Computed values

Compound, Space group, Case, Theory, Remark, Highest zone-center phonon frequency [cm-1], measured
C, Fd-3m, -1.5% biaxial strain in the (001) plane, PBE+D4, without LO-TO splitting, 1344, "unstrained C (diamond, Fd-3m): highest zone-centre phonon = 1332 cm⁻¹ (single crystal, T2g, Raman)"
half-Heusler yttrium palladium bismuthide, F-43m, -, PET-MAD-S 1.6 (machine-learned potential), without LO-TO splitting, 157, -